Computed values

Formula & Symmetry & Theory & Compression modulus [GPa] \\
\hline
Nb1 O4 Zr1 & Pmc2$_{1}$, orthorhombic & MACE-MPA-0 (machine-learned potential) & 141 \\